DFT results

compound	symmetry	system	measured	functional	remark	result
orthorhombic calcium lanthanum manganese oxide (Ca₃LaMn₂O₈)	Amm2	-	-	r2SCAN	the magnetic order is undecided	highest magnetic moment on any atom 2.92 μB; magnetization 0.48 T; magnitude of the spin polarization at the Fermi level 100 %; E(lowest non-FM order) − E(FM) 1 meV per magnetic atom
Rh7Pt5	C2/m	(001) surface	-	r2SCAN	-	meta-GGA (r2SCAN) adsorption energy for *H -0.61 eV; ΔE_CO* (r2SCAN) -2.11 eV; r2SCAN adsorption energy of H relative to that of CO 1.50 eV
orthorhombic potassium tin phosphide (K₂SnP₂)	Ibam	gap: HSE06, wavelength: 589, thickness: 500	-	r2SCAN+rVV10 with independent particles and HSE06's gap, at long wavelengths	-	n(0) (IPA) 2.41; independent-particle birefringence Δn in the long-wavelength limit 0.301
monoclinic sodium vanadium oxide (NaV₃O₇)	C2	(111̄) slab	-	r2SCAN	may be polar	surface formation energy 0.77 J/m^2
tetragonal titanium tantalum nitride (Ti₄TaN₄)	I4/m	(001) slab	-	LDA	-	surface formation energy 1.87 J/m^2
tetragonal zirconium tantalum nitride (ZrTaN)	P4/nmm	(001) slab	-	r2SCAN	on (001), O next to Zr, H to N and Zr	r2SCAN H₂O* dissociation barrier 0.19 eV; r2SCAN transition-state energy for H₂O dissociation -0.495 eV
SrP3	C2/m	(20-1) surface	-	r2SCAN	-	ionization potential (IP) 2.99 eV
Rb2SnO2S	Cmcm	-	-	r2SCAN+rVV10, averaged at 300 K	-	average hole effective mass 2.47 mₑ
tetragonal copper beryllium gallium telluride (CuBe₂GaTe₄)	I4̄	-	-	HSE06	-	formation energy -0.45 eV per atom
orthorhombic yttrium iron silicide (YFe₁₀Si₂)	Immm	-	YFe10Si2 (ThMn12 type, I4/mmm): saturation moment per atom = 1.082 μB (77 K)	r2SCAN	-	highest magnetic moment on any atom 2.85 μB; magnetization 1.68 T; magnitude of the spin polarization at the Fermi level 32 %; E(lowest non-FM order) − E(FM) 169 meV per magnetic atom
rhombohedral magnesium thioaluminate (MgAl₂S₄)	R3̄m	-	-	r2SCAN	-	net magnetic moment μ 0.00 μB per atom
triclinic cobalt nickel silicide (CoNi₇Si₈)	P1̄	(1̄11) slab	-	r2SCAN	-	adsorption energy of intact N₂ (r²SCAN) -0.64 eV
monoclinic dysprosium bismuth oxide (Dy₃BiO₃)	C2/m	-	-	HSE06	4f levels left out	computed band gap E_g 0.67 eV
trigonal Ba₂₄Pt₃Ti₂₀SnO₇₂	P3m1	-	-	r2SCAN	-	calculated density 6.31 g/cm3; E_compound − E_competing phases 4 meV/atom; crystal binding energy relative to isolated atoms 6.22 eV per atom
GdPdPb	P-62m	-	-	r2SCAN	-	modulus of rigidity (G) 30 GPa; Young's modulus 80 GPa
TbAsO4	I41/amd	-	-	r2SCAN	4f levels left out	computed smallest direct gap 4.84 eV; computed band gap in the presence of spin-orbit coupling 4.84 eV